Calculated properties

Q: What does r2SCAN on r2SCAN+rVV10 geometries give for the reaction Hf-N + HF → Hf-F + H-N of one molecule with one Hf-N bond in vitreous Hf2Si2O5N2 (at one 2.33 Å bond picked for a low transition state, with the attacked Hf bonded to 3 N and 2 O, and the leaving N to 2 Si and 2 Hf at angles of 85°, 87° and 141° to the bond) (remark: the same calculation in r2SCAN+rVV10 missed its lab check on reaction energies; a learned potential made the glass; other bonds change too; the search is unsure in glasses with a metal; the molecule falls apart with no barrier; the attacked bond doesn't fully break)?
A: The product-state energy with the free molecule plus empty glass as the zero of energy (negative = more stable) is -1.40 eV.